First-principles data

r2SCAN+rVV10 run on ZrO2(-111) (monoclinic, hydroxylated, 4.5 bridging OH/nm²), band of the bend of OH bonded to two Zr (the higher in wavenumber of 2 such; one mode per cell) at the reacting site before the step O-H* + O-HfCl3* → (O)2HfCl2* + HCl (earlier: HfCl4 binds at O-H and loses Cl as HCl), 1.3 nm² cell (remark: not checked against measurements) finished: infrared band strength per cell for out-of-plane polarisation = 0.2 km/mol
HSE06 on r2SCAN geometries run on cubic AlAs [F-43m, no. 216], interstitial Zn at the core of the 90° Shockley partial dislocation with Al core atoms, Burgers vector 1/6⟨112⟩, line along ⟨110⟩, glide plane (111), core structure: glide set, with the double-period reconstruction, one defect per 16.1 Å of line (remark: the same calculation in r2SCAN missed its lab check in Si; includes the potential of a charged line, which depends on the cell) finished: Eb to the dislocation (q = +2, Eb > 0 attractive) = 1.60 eV
r2SCAN meta-GGA run on amorphous In-La-O (In:La = 5:1) (remark: a learned potential made the glass; not checked against measurements) finished: share of linked metal-oxygen polyhedra that share a corner = 62 %, share of linked metal-oxygen polyhedra that share an edge = 34 %, share of linked metal-oxygen polyhedra that share a face = 3 %
DD-PBE0 on HSE06 geometries run on cubic diamond (C), Os_C, charge +1, spin 1/2, about D2d symmetry, nucleus: C with 4 C at 1.53 to 1.55 Å, 3.93 Å from the atom with the most spin, mean of 4 alike finished: isotropic HFCC for ¹³C = 4.48 MHz, axial component b of the carbon-13 hyperfine tensor (A∥ = a + 2b) = 1.12 MHz, atomic spin population (Voronoi partitioning) = 0.007 electrons
PBEsol on r2SCAN+rVV10 geometries run on wurtzite-phase Al0.86B0.14N (0001) layer between two grounded N-terminated TiN (111) contacts, 8 cation planes thick, ordered alloy with zigzag chains of the rarer cation, rock-salt TiN strained to fit the film, single domain (remark: the same calculation in HSE06 missed its lab check; an electrode reconstructed; an interface reacted) finished: n-type Schottky barrier with polarisation pointing away from the interface = 3.18 eV, n-type SBH (polarization into the interface) = 3.14 eV, depth of the valence-band maximum below the electrode Fermi level (P away from the interface) = 1.27 eV, Schottky barrier for holes ΦBp (P toward the contact) = 1.31 eV
PBEsol on rescaled r2SCAN geometries run on Pt2Al3 [P-3m1], free-standing 1.06 nm thick (01-12) film, 15 atomic layers, 300 K, current along [01-1-1] (remark: not checked against measurements) finished: ballistic Landauer conductance per width = 3.36 G₀/nm, area-normalized ballistic conductance = 0.247 ×10¹⁵ S/m², ballistic G/A as a fraction of the bulk value = 0.553, bulk-normalized conductivity (CRTA, same τ as bulk) = 0.280
scalar-relativistic CCSD(T) run on an isolated pair of neutral Ru and Pb atoms, lowest electronic state found, head-on collision, by centre-of-mass energy (remark: not checked against measurements; lacks spin-orbit coupling, which matters here) finished: closest-approach distance at 1 eV = 1.996 Å, closest-approach distance at 3 eV = 1.914 Å, closest-approach distance at 100 eV = 1.259 Å, closest-approach distance at 300 eV = 1.001 Å
LC-ωPBE-D3(BJ)/SMD//B3LYP-D4 run on H3PO4-mediated Si–O bond scission in the SiO2 model cluster Si(OH)3-OSi(OH)3 in water, 1 further explicit water, etchant at 1 mol/L, a second alternative to the lowest path found, associative path (remark: this method missed its lab check) finished: Gibbs free energy barrier at 25 °C (largest rise from the reactants or any preceding minimum) = 77.2 kJ mol⁻¹
r2SCAN meta-GGA run on amorphous Ga-Zn-O with Ga:Zn = 5:1, O atom (neighbours Ga at 1.79 Å (which has 3 O), Ga at 2.02 Å (5 O), Ga at 2.16 Å (5 O); 3.0 Å from the defect) at an O vacancy (charge +1; the missing O was bonded to 3 Ga; nearest metals Ga at 1.5 Å, Ga at 1.7 Å, Ga at 3.0 Å, Ga at 3.2 Å and Ga at 3.6 Å) (remark: not checked against measurements; a learned potential made the glass; this form is never the stable one in HSE06) finished: ¹⁷O a_iso = -27.5 MHz, ¹⁷O hyperfine principal value (smallest in magnitude) = -11.8 MHz, principal ¹⁷O hyperfine coupling constant of intermediate magnitude = -13.1 MHz, ¹⁷O hyperfine principal value (largest in magnitude) = -57.6 MHz
r2SCAN meta-GGA run on C-type Y2O3, Ge_Y-Ca_Y pair, in its lowest form at each charge (remark: the supercell may bias an open shell's anisotropy; not checked against measurements) finished: algebraically smallest eigenvalue of Pij, the elastic dipole tensor, in the +2 charge state with EF at the valence-band edge (positive if the crystal expands) = -5.9 eV, middle of the three eigenvalues of the elastic dipole P, charge state q = +2, Fermi level pinned at the VBM, P > 0 for expansion = -4.2 eV, P_max(q = +2, EF = E_VBM), largest eigenvalue of the elastic dipole tensor (positive = expansion) = -0.3 eV
r2SCAN on HSE06 geometries run on ordered Hf0.5Zr0.5O2 [Pc, no. 7], N_O-C_O pair, polar orthorhombic phase, Hf and Zr in alternate (001) planes, charge 0, spin 1/2, on the O site with 2 Hf and 2 Zr at a mean 2.19 Å and the O site with 2 Hf and 2 Zr at a mean 2.19 Å, about C1 symmetry, nucleus: Hf with 6 O at 2.02 to 2.22 Å and 1 N at 2.41 Å, 3.63 Å from the atom with the most spin (remark: the isotropic part lacks core polarization) finished: isotropic hyperfine coupling constant of ¹⁷⁷Hf = 34.2 MHz, axial part (A∥ − A_iso)/2 of the ¹⁷⁷Hf hyperfine tensor = 1.84 MHz
HSE06 on r2SCAN geometries run on amorphous In-Ga-Zn-O (In:Ga:Zn = 3:2:1), O atom (bonded to 1 Ga and 2 Zn; 3.10 Å from the defect) at an O vacancy (charge +2; the missing O was bonded to 1 Ga and 3 Zn; nearest metals Zn at 2.4 Å, Zn at 2.5 Å, Zn at 2.6 Å, Ga at 2.7 Å and In at 3.1 Å) (remark: such values missed their lab check; a learned potential made the glass) finished: ¹⁷O C_Q = 4.12 MHz
harmonic transition-state theory on RPBE//rev-vdW-DF2 run on BHF2(ads) → BF2(ads) + H(ads) on the Rh(100) surface (remark: no saddle was found on the path) finished: log10(kf/s⁻¹) at 200 °C = 13.0, log10(kf/s⁻¹) at 300 °C = 13.1, log10(kf/s⁻¹) at 400 °C = 13.1, log10 kb (s⁻¹ per site, unit coverages) at 300 °C = 7.9, reactive sticking coefficient at 300 °C (log10) = -1.9
r2SCAN on HSE06 geometries run on GaAs, Sn_As, charge 0, spin 1/2, about C1 symmetry, nucleus: Sn with 4 Ga at 2.54 to 2.65 Å, part of the defect and with the most spin (remark: probably depends on the cell's size; sensitive to the k-mesh) finished: atomic spin population (Voronoi partitioning) = 0.179 electrons
RPBE on r2SCAN geometries run on an extra Zr atom in amorphous Ni50Zr50, relaxed from the largest voids, mean over sites (remark: the same calculation in r2SCAN missed its lab check; a learned potential made the glass; single hops understate the barrier to diffusion) finished: activation energy of the lowest-barrier elementary jump = 1.09 eV
r2SCAN meta-GGA run on Se-doped InSb (F-43m, 4.5×10²⁰ cm⁻³, 3.12% of Sb sites substituted), periodic array of neutral dopants, at the undoped r2SCAN+rVV10 lattice (remark: not checked against measurements) finished: Δ_SOC(EF − EC) for the undoped host with rigid bands at the same electron concentration n = -0.122 eV
r2SCAN+rVV10 run on MgCp2 adsorbed on bare TiN(111), ending in Ti, coverage 1.08 per nm², intact (remark: partly dissociated, with a bond stretched by over 18%; may include a change of the slab's magnetic state; the slab's magnetism is unchecked; the slab's magnetism is probably much exaggerated; at best metastable, as a reacted form is lower in r2SCAN+rVV10) finished: adsorbate net charge from Bader analysis = -2.79 e, work function change upon adsorption = -1.44 eV, size of the Hirshfeld-partitioned spin moment on the adsorbed species = 0.01 μ_B
ωB97M-V/C-PCM//B3LYP-D4 run on Si–O bond cleavage in Si(OH)2F-OSiH3 (a cluster model of SiO2) by HF2⁻ in aqueous solution, 2 further explicit waters, etchant at 1 mol/L, associative path (remark: this method missed its lab check; rough, as its top isn't a saddle) finished: Gibbs free energy barrier at 25 °C (largest rise from the reactants or any preceding minimum) = 29.3 kJ mol⁻¹, log₁₀(k_TST/s⁻¹) per bond (25 °C, [etchant] = 1 M) = 7.7
HSE06 hybrid DFT run on MgO, Sc_Mg-Sc_Mg pair, charge +1, spin 1/2, about D2h symmetry, nucleus: Sc with 6 O at 2.11 to 2.17 Å, part of the defect and with the most spin, mean of 2 alike (remark: transition-metal guests' couplings missed their lab check; the orbital term is left out, and may be large) finished: ⁴⁵Sc hyperfine tensor eigenvalue closest to zero = -24.7 MHz, scandium-45 principal hyperfine parameter of second-largest magnitude = -36.5 MHz, ⁴⁵Sc A-tensor principal component of largest magnitude = -93.4 MHz, core contribution to the ⁴⁵Sc Fermi contact term = -73.0 MHz
r2SCAN+rVV10 run on β-Si3N4(10-10) surface with 4.5 NH2 groups and 4.5 NH groups per nm², etch step (*N)SiF3 + HF(g) → *NH + SiF4(g) (HF breaking the last Si-N back bond; once the site has reacted with 2 HF; the site also has a dative bond to *NH2), 1.32 nm² cell finished: Si-F distance at the transition state (a bond that the reaction forms) = 2.05 Å, N-H distance at the transition state (a bond that the reaction forms) = 1.62 Å, fluorine–hydrogen separation in the transition state for the bond that breaks = 1.02 Å, transition-state Si-N bond length, shorter of the two bonds broken = 1.90 Å, transition-state Si-N bond length, longer of the two bonds broken = 2.00 Å, lower bound on the imaginary frequency of the transition state = 443 cm^-1
HSE06-D3(BJ)//r2SCAN+rVV10 run on otherwise clean Si(001) surface in its 2×1 reconstruction under −1.5% in-plane strain, reaction SiH2Cl* → SiHCl* + H* (decomposition of an adsorbed fragment; the group's H moves to a surface Si atom that is three or more bonds from its site, and its Si atom bonds to a surface Si atom that is two bonds from its site) at the two atoms of one dimer (Si-SiH2Cl and Si-Cl), 2.29 nm² cell (remark: not checked against measurements; a bare dimer is flat rather than buckled in some state; the reference surface relaxed to a lower form) finished: ΔE_rxn = -0.41 eV, ΔE_rxn, product at the best site found = -0.86 eV
DD-r2SCAN run on monoclinic HfO2, S_O-Nb_Hf pair, in its lowest form at each charge (remark: the supercell may bias an open shell's anisotropy; not checked against measurements) finished: biaxial strain coefficient of the formation energy ((001) plane, tensile strain positive) in charge state -1, Fermi energy at the valence-band maximum = -320 meV/%, slope of defect formation energy vs. tensile strain, uniaxial stress along [100], charge -1, Fermi level at the valence band edge = -68 meV/%
optB88-vdW//rev-vdW-DF2 run on the reaction Ir(CH2CHCH2)(CO)3* → Ir(CH2CHCH)(CO)3* + H* on Ir(211) precovered with 7.7 O per nm², 1.82 nm² cell (remark: the same calculation in rev-vdW-DF2 missed its lab check on clean surfaces' barriers; a lower path, on which other bonds change too, may exist; the path may rise further; only an estimate, as no saddle converged) finished: ETS relative to the gas-phase reactant = -1.24 eV
LAK on r2SCAN geometries run on Si-doped GaP (F-43m, 3.9×10²⁰ cm⁻³, 1.56% of P sites substituted), periodic array of neutral dopants, at the undoped r2SCAN lattice, no spin-orbit coupling (remark: not checked against measurements) finished: valence band maximum relative to the Fermi level = 0.120 eV, depth of EF below the CB edge = 2.266 eV
PBE0-D3(BJ)/SMD//B3LYP-D4 with no outer waters and a literature proton hydration energy run on 0/−1 couple [CeF4(H2O)4]/[CeF4(H2O)3]⁻ in water, with H2O released (remark: the same calculation in ωB97M-V/SMD missed its lab check; the method's mean absolute error on like measurements is 0.38 V) finished: standard redox potential (vs. SHE) = 0.56 V
HISS run on O vacancy with added N near the interface of monoclinic HfO2(001) on amorphous SiO2, 5.9 Å into the monoclinic HfO2 from interface 1 (remark: one site in one model; a metastable level in HSE06; the same calculation in HSE06 missed its lab check) finished: ε(+1/0) − E_VBM (monoclinic HfO2) = 2.56 eV, ε(0/-1) − E_VBM (monoclinic HfO2) = 2.82 eV
rev-vdW-DF2 run on MoCp(CO)2(NO) adsorbed on Mo(321) precovered with 10.8 O per nm², 1.67 nm² cell finished: q_ads (Bader) = -2.67 e, adsorption-induced work function change = -0.15 eV, upper end of the adsorbate's harmonic vibrational spectrum = 3165 cm^-1
r2SCAN+rVV10 on rev-vdW-DF2 geometries run on bare Ag(111), ordered monolayer of the carboxylic acid C13H23F3O2 (R-COOH → RCOO* + ½ H2, R = 12,12,12-trifluorododecyl), 3.47 molecules per nm², 1 per cell (remark: this kind of calculation missed its lab check; such changes were mostly too negative) finished: work-function modification Δϕ due to the coating = 0.50 eV
r2SCAN ΔSCF on r2SCAN+rVV10 geometries run on bare Ta(110), O atom (bonded to 3 Ta of the surface) of reacted NO (split into N (on Ta) and O (on Ta)), coverage 0.81 per nm² (remark: not checked against measurements; other products may be lower) finished: O 1s BE shift from O with 2 bonded H neighbors in H2O vapor (WF of the adsorbate-free surface added) = -4.42 eV, initial-state O 1s binding energy shift (vs. O bound to 2 H in gaseous H2O, work function of the adsorbate-free surface added) = 1.33 eV, final-state (FS) term of the O 1s CLS (ref. O bound to 2 H in H2O gas, adsorbate-free surface WF added) = -5.75 eV
rev-vdW-DF2 run on atomic phosphorus adsorbed on platinum (111) finished: q_ads (Bader) = 0.45 e, adsorption-induced work function change at a coverage of one adsorbate per 1.29 nm² = -0.14 eV, upper end of the adsorbate's harmonic vibrational spectrum = 364 cm^-1
r2SCAN meta-GGA run on amorphous In-Ga oxide (In:Ga = 2:1), Ga atom (bonded to 4 O; 1.99 Å from the defect) at an O vacancy (charge 0; the missing O was bonded to 2 In and 1 Ga; nearest metals In at 1.7 Å, In at 1.9 Å, Ga at 2.0 Å, In at 3.6 Å and In at 3.8 Å) (remark: such values missed their lab check; a learned potential made the glass) finished: ⁷¹Ga C_Q = 22.7 MHz, EFG tensor asymmetry = 0.57
RPBE on r2SCAN geometries run on Nb atom dissolved interstitially in amorphous W64B20N16, relaxed from the largest voids, mean over sites (remark: the same calculation in r2SCAN missed its lab check; a learned potential made the glass; single hops understate the barrier to diffusion) finished: activation energy of the lowest-barrier elementary jump = 2.55 eV, saddle-point solution energy of the lowest-barrier hop vs. bulk Nb = 2.49 eV